Task: estimate the DFT (PBEsol) result for a cadmium-for-iron substitution in FeCaSbO₅ (C2/c, #15) (1 out of 4).
Answer: energy of substitution 1.7 eV

Task: estimate the MS0 result for Sn substituting for Sb in In4PAsSb2 (P-4m2) (1 in 8) (remark: doubtful: it includes the strain energy of another functional's geometry).
Answer: energy of substitution 0.7 eV

Task: estimate the vdW-DF2 result for a bismuth-for-molybdenum substitution (site 2 of 2) in Mo₂Zn₃O₉ (P2₁/m, #11) (1 out of 4) (remark: doubtful: it includes the strain energy of another functional's geometry).
Answer: energy of substitution 8.3 eV

Task: estimate the PET-OMat-S (machine-learned potential) result for a silicon-for-arsenic substitution in MgBaAsF (P4/nmm, #129) (1 out of 8).
Answer: energy of substitution 2.3 eV

Q: What does HSE06 hybrid DFT give for an aluminum-for-gallium substitution in GaTi₂ (I4/mmm, #139) (1 out of 9)?
A: The energy of substitution is 0.3 eV.

Q: What does AM05 give for a sulfur-for-oxygen substitution in ScOF (scandium oxyfluoride) (Pnma, #62) (1 out of 16) (remark: doubtful: it includes the strain energy of another functional's geometry)?
A: The energy of substitution is 4.7 eV.

Task: estimate the rMS-RPBEl result for Ta substituting for Hf (3-fold site) in Hf4BiAsP2 (P-6m2) (1 in 16) (remark: doubtful: it includes the strain energy of another functional's geometry).
Answer: energy of substitution 1.3 eV

Q: What does PET-OMAD-S (machine-learned potential) give for an antimony-for-selenium substitution in ordered PbCdS₁.₅Se₀.₅ (R-3m, #166) (1 out of 4)?
A: The energy of substitution is 1.8 eV.

Q: What does MACE-MPA-0 (machine-learned potential) give for a beryllium-for-gold substitution in A15 AuTa₃ (Pm-3n, #223) (1 out of 8)?
A: The energy of substitution is 0.1 eV.

Task: estimate the PET-MAD-S 1.6 (machine-learned potential) result for a gallium-for-aluminum substitution in Heusler AlPd₂Sc (Fm-3m, #225) (1 out of 8).
Answer: energy of substitution 0.3 eV

Task: estimate the PET-OMat-S (machine-learned potential) result for Cu substituting for Nb in Ba3SrNb2O9 (P-3m1) (1 in 4).
Answer: energy of substitution 10.2 eV

Task: estimate the DFT-LDA result for Ge substituting for In in Mg2Ni3In3 (P63/mcm) (1 in 12) (remark: doubtful: it includes the strain energy of another functional's geometry).
Answer: energy of substitution -0.2 eV

Q: What does HSE06 hybrid DFT give for a phosphorus-for-selenium substitution (next to 2 Bi, 1 La and 3 Li) in BiLaLi₂Se₄ (P2/m, #10) (1 out of 16) (remark: doubtful: it includes the strain energy of another functional's geometry)?
A: The energy of substitution is 2.7 eV.

Task: estimate the DFT (PBEsol) result for Zn substituting for Sn in L12 Ni3Sn (Pm-3m) (1 in 8).
Answer: energy of substitution 0.7 eV

Task: estimate the PET-OMAD-S (machine-learned potential) result for a potassium-for-cesium substitution (next to 2 Cs and 8 I) in LaCs₃I₆ (P4₂/m, #84) (1 out of 12).
Answer: energy of substitution 0.3 eV

Task: estimate the HSE06 hybrid DFT result for a copper-for-zinc substitution in ilmenite-type zinc metagermanate (R-3, #148) (1 out of 8) (remark: doubtful: it includes the strain energy of another functional's geometry).
Answer: energy of substitution 2.1 eV

Task: estimate the DFT (PBEsol) result for As substituting for Si (site 2 of 3) in WGeSi (Fmm2) (1 in 12) (remark: doubtful: it relaxed to a cell whose proportions differ from the given one's by over 8%).
Answer: energy of substitution 0.9 eV

Task: estimate the DFT (PBEsol) result for a lead-for-bismuth substitution in BiZnPd₆ (P4/mmm, #123) (1 out of 4).
Answer: energy of substitution 0.2 eV

Q: What does r2SCAN meta-GGA give for a lithium-for-manganese substitution in L12 Ni₃Mn (Pm-3m, #221) (1 out of 8)?
A: The energy of substitution is 1.2 eV.

Q: What does DFT-LDA give for P substituting for Te in Sn3AsTe2 (P-1) (1 in 12) (remark: doubtful: it includes the strain energy of another functional's geometry)?
A: The energy of substitution is 0.8 eV.

Q: What does r²SCAN+rVV10 give for a tin-for-bismuth substitution (site 4 of 4) in Bi₈Te₃ (C2/m, #12) (1 out of 24) (remark: doubtful)?
A: The energy of substitution is 0.4 eV.

Q: What does PET-OMat-S (machine-learned potential) give for Fe substituting for Cr in La2Cr2C3 (C2/m) (1 in 8)?
A: The energy of substitution is 0.2 eV.

Q: What does DFT (PBEsol) give for an aluminum-for-gallium substitution (site 3 of 4) in Ga₉ZnMg₂ (P4/mmm, #123) (1 out of 18)?
A: The energy of substitution is 0.1 eV.

Task: estimate the vdW-DF-cx result for a bismuth-for-titanium substitution in hexagonal titanium diboride (1 out of 8) (remark: doubtful: it includes the strain energy of another functional's geometry).
Answer: energy of substitution 9.9 eV